The (100) face of D022 NbNi₃ (7.2 Å slab) was studied in DFT-PBEsol, where its γ_surf equals 2.91 J/m2.